Simulation summary

When chromium(II) phosphate (P21/c, No. 14) is calculated with r2SCAN+U, the mean Bader basin volume (Cr) is 11.4 Å³, the mean Bader basin volume (P) is 2.8 Å³ and the mean Bader basin volume (O) is 14.2 Å³.
When FrCuO2 (Cmcm, No. 63) is calculated with r2SCAN, the mean Bader basin volume (Fr) is 42.0 Å³, the mean Bader basin volume (Cu) is 12.7 Å³ and the mean Bader basin volume (O) is 16.2 Å³.
When Rh6IrPt5 (Immm, No. 71) is calculated with r2SCAN, the mean Bader basin volume (Rh) is 13.4 Å³, the mean Bader basin volume (Ir) is 15.0 Å³ and the mean Bader basin volume (Pt) is 15.5 Å³.
When Sc2NiPdBi2 (Pm) is calculated with r2SCAN, the mean Bader basin volume (Sc) is 12.1 Å³, the mean Bader basin volume (Ni) is 18.1 Å³, the mean Bader basin volume (Pd) is 23.4 Å³ and the mean Bader basin volume (Bi) is 31.1 Å³.
When Ni6RhPt5 (Immm) is calculated with r2SCAN, the mean Bader basin volume (Ni) is 9.9 Å³, the mean Bader basin volume (Rh) is 14.3 Å³ and the mean Bader basin volume (Pt) is 16.4 Å³.
When Mg8RuIn2 (Immm, No. 71) is calculated with r2SCAN, the mean Bader basin volume (Mg) is 8.2 Å³, the mean Bader basin volume (Ru) is 64.9 Å³ and the mean Bader basin volume (In) is 51.2 Å³.
When Ni5ZnSe (P4/mmm, No. 123) is calculated with r2SCAN, the mean Bader basin volume (Ni) is 11.4 Å³, the mean Bader basin volume (Zn) is 10.5 Å³ and the mean Bader basin volume (Se) is 16.5 Å³.
We ran r2SCAN on Ti2NbRh2Al5 (P4/mbm, No. 127) and found that its mean Bader basin volume (Ti) is 11.3 Å³, its mean Bader basin volume (Nb) is 20.3 Å³, its mean Bader basin volume (Rh) is 28.4 Å³ and its mean Bader basin volume (Al) is 11.3 Å³.